DFT results

1. silicon, complex of a substitutional gold impurity and manganese in an interstitial position (Au_Si–Mn_i), charge +1, spin 3/2, about C3v symmetry, nucleus: Au with 4 Si at 2.34 to 2.50 Å and 1 Mn at 2.57 Å, part of the defect, 2.57 Å from the atom with the most spin: HSE06 (remark: transition-metal guests' couplings missed their lab check; may be spin-contaminated; sensitive to the k-mesh; the orbital term is left out, and may be large) ¹⁹⁷Au Fermi contact term a_iso 21.1 MHz, b(¹⁹⁷Au) (A_∥ = A_iso + 2b) 3.41 MHz
2. alpha-alumina, gold in an interstitial position (Au_i), charge 0, spin 1/2, about C1 symmetry, nucleus: Au with 3 O at 2.13 to 2.23 Å and 4 Al at 2.28 to 2.41 Å, part of the defect and with the most spin: HSE06 (remark: transition-metal guests' couplings missed their lab check; this charge is never the stable one) ¹⁹⁷Au Fermi contact term a_iso 1859 MHz, b(¹⁹⁷Au) (A_∥ = A_iso + 2b) 2.44 MHz